Computed values

r2SCAN meta-GGA gives Ti2PdPtZn2In2 (P-4m2) (remark: without LO-TO splitting) a top zone-centre optical mode of 236 cm⁻¹. r2SCAN meta-GGA gives BaLaIr2Ge6 (Amm2) (remark: without LO-TO splitting) a top zone-centre optical mode of 253 cm⁻¹.